Simulation summary

EAM (force field) predicts that CoPt4Pd (P4/mmm) has a shear modulus (Hill average) of 66.29 GPa, a Young's modulus (Hill average) of 183.4 GPa, an elastic constant C11 of 381.7 GPa, an elastic constant C12 of 201.5 GPa, an elastic constant C13 of 230.4 GPa and an elastic constant C33 of 284.1 GPa. HSE06 hybrid DFT gives hexagonal ScAl2 intermetallic (P6/mmm) a theoretical band gap of 0.0 eV. In experiments on ScAl2 (C15 (Cu2Mg type), Fd-3m), the band gap is 0 eV (a metal, no gap). HSE06 hybrid DFT gives the (11-20) surface of hexagonal manganese aluminum tin carbide Mn4AlSnC2 (P-6m2) (7.3 Å film) (remark: not the ground state; doubtful) a work function of 4.1 eV. sX-LDA gives the (100) surface of orthorhombic ordered Si0.5Ge0.25Sn0.25 (Ama2) (12.1 Å film, hydrogen-capped) a theoretical smallest direct gap of 0.900 eV. r2SCAN meta-GGA predicts that substitutional Se on the O site (SeO) (next to 6 Ba) in rhombohedral barium nickel oxide Ba3NiO4 (R-3c) (1 in 16) has a lattice constant a of 8.030 Å, a lattice constant c of 16.73 Å, a mean distance from the doped site to its 6 nearest neighbours of 3.034 Å and a change in volume per atom of 5.600 %. r2SCAN meta-GGA gives neutral antisite vanadium on the Pd sublattice in cubic V2Pd intermetallic (Fd-3m) (24-atom cell) a mean outward shift of the defect site's first shell of neighbours of -0.014 Å and a largest shift of a host atom of 0.027 Å. DFT (PBEsol) predicts that a neutral O vacancy (VO) (site 3 of 8) in trigonal ordered Mg0.375Cd0.125Zn0.5O (P3m1) (48-atom cell, from the pure elements) has a formation energy of 1.8 eV. DFT (PBEsol) predicts that substitutional Ru on the Rh site (RuRh) in hexagonal YRh2Zn3 intermetallic (P6/mmm) (1 in 12) has a density of states within about 0.4 eV of the Fermi level of 0.675 states/eV per atom.